DFT results

Within LDA (VWN), AgVTe₂ in R3̄m (at the lattice parameters of AgSbTe₂) is found to have a computed band gap Eg of 0.0 eV.
ordered Hg₀.₂₅Zn₀.₇₅S₀.₇₅Te₀.₂₅ in Cm (+1.5% [001] uniaxial strain) was studied in HSE06+D3(BJ)-ATM (remark: doubtful: it includes the strain energy of another functional's geometry), where its strain energy Es equals 1.694 meV/atom.
Within PBE+U, Ag₂NiSiO₄ in Pc is found to have a maximum site-projected spin moment of 1.800 Bohr magnetons.
An isolated sheet of HfSnSe₂Te₂ was studied in DFT (PBE), where its ⟨dNN⟩ equals 2.757 Å, its height difference Δz between the highest and lowest atoms equals 3.419 Å, its cell length a equals 3.867 Å, its lattice constant b equals 7.035 Å and its average nearest-neighbor distance at the 6-coordinate Sn site equals 2.903 Å.